Compound & Space group & Functional & Electronic density of states near the Fermi level (within about 0.2 eV) [states/eV per atom] \\
\hline
TaPt$_4$ & I4/m, tetragonal & r2SCAN meta-GGA & 0.984 \\